r2SCAN run on AlAg3Sr3 in C2/m, No. 12 finished: volume per atom = 29.1 Å^3/atom
r2SCAN run on Zr2ScAs3 in C2/m, No. 12 finished: L* = 68, CIE 1976 a* coordinate = 0.00, colour coordinate b* = -5, colour coordinate C* (CIELAB) = 5